First-principles data

With r²SCAN+U, we obtain for Li3Fe2V3O8 [P-1] a ΔH_f of -2.20 eV per atom.
Calculations on TlRhF3 [Pm-3m] with r2SCAN meta-GGA yield a ΔH_f of -1.62 eV per atom.
In experiments on AlF3 (R-3c), the formation enthalpy is -1490 kJ/mol, or -3.861 eV/atom (298 K). With GGA-PBE, we obtain for rhombohedral AlF3 a ΔH_f of -3.52 eV per atom.
Experiment gives MnO (cubic, Fm-3m) a formation enthalpy of -385.1 kJ/mol, or -1.996 eV/atom (298 K). With r²SCAN+U, we obtain for MnO [Cmcm] a ΔH_f of -1.95 eV per atom.
Calculations on LiSi2BO6 [C2] with r2SCAN meta-GGA yield a ΔH_f of -2.80 eV per atom.
With r2SCAN meta-GGA, we obtain for Ta2NbO6 [Immm] a ΔH_f of -2.88 eV per atom.
Calculations on MnO(OH)2 [Cm] with r²SCAN+U+rVV10 yield a ΔH_f of -1.44 eV per atom.
With r2SCAN meta-GGA, we obtain for Lu2AgCuSe4 [P2/m] a ΔH_f of -1.34 eV per atom.
Calculations on Th6Ni5Bi8 [I-4] with r2SCAN meta-GGA yield a ΔH_f of -0.73 eV per atom.
Calculations on Mn3SeS2 [Imm2] with r2SCAN meta-GGA yield a ΔH_f of -1.06 eV per atom.
Calculations on LiGdRh4B4 [F222] with r2SCAN meta-GGA yield a ΔH_f of -0.60 eV per atom.
In the lab, Ni3Al (Cu3Au type, Pm-3m) shows a formation enthalpy of -37.6 kcal/mol, or -0.408 eV/atom. Calculations on D019 Ni3Al with r2SCAN meta-GGA yield a ΔH_f of -0.41 eV per atom.
Calculations on NiCrF6 [R-3] with r²SCAN+U+rVV10 yield a ΔH_f of -2.52 eV per atom.
With r²SCANh, we obtain for NaBeP [P4/nmm] a ΔH_f of -0.57 eV per atom.
Calculations on Sr2(NO3)(OH)3 [P-62m] with HSE06 hybrid DFT yield a ΔH_f of -1.60 eV per atom.
Calculations on NaCuFe2S4 [I-42m] with r2SCAN meta-GGA yield a ΔH_f of -0.67 eV per atom.
With r²SCAN+rVV10, we obtain for zircon-type LuVO4 [I41/amd] a ΔH_f of -3.29 eV per atom.
Calculations on ordered AlAs0.5P0.5 [I-42d] with HSE06 hybrid DFT yield a ΔH_f of -0.67 eV per atom.
Calculations on NiV4S8 [C2/m] with GGA-PBEsol yield a ΔH_f of -0.93 eV per atom.
Calculations on KNaGeF6 [P4/nmm] with r2SCAN meta-GGA yield a ΔH_f of -2.96 eV per atom.
Calculations on Ca3(SO4)2(TeO3) [P1] with r2SCAN meta-GGA yield a ΔH_f of -2.22 eV per atom.
Calculations on EuGd3C2Cl3 [P21/m] with GGA-PBE yield a ΔH_f of -1.30 eV per atom.
Calculations on Sc3Ni2CuAl3 [P-6] with r2SCAN meta-GGA yield a ΔH_f of -0.60 eV per atom.
Calculations on PdTe2I6 [P-1] with r²SCAN+rVV10 yield a ΔH_f of -0.17 eV per atom.
Calculations on TlSc2AsSe2 [P-3m1] with rev-vdW-DF2 yield a ΔH_f of -1.33 eV per atom.
With r²SCAN+U, we obtain for La2CoMnO6 [C2/m] a ΔH_f of -2.84 eV per atom.
With r²SCAN+U, we obtain for V2O3(OH) [Pmc21] a ΔH_f of -2.21 eV per atom.
Calculations on Cu3Fe2O8 [R3m] with r2SCAN meta-GGA yield a ΔH_f of -0.92 eV per atom.
With GGA-PBE, we obtain for CsBaICl2 [Pnma] a ΔH_f of -2.16 eV per atom.
In experiments on TiH2 (I4/mmm), the formation enthalpy is -144.3 kJ/mol (298.15 K). Calculations on epsilon-TiH2 with GGA-PBE yield a ΔH_f of -0.49 eV per atom.
Calculations on GdTiTaO6 [P312] with r2SCAN meta-GGA yield a ΔH_f of -3.42 eV per atom.
With r²SCAN+rVV10, we obtain for Ag5SbS4 [Cmc21] a ΔH_f of -0.17 eV per atom.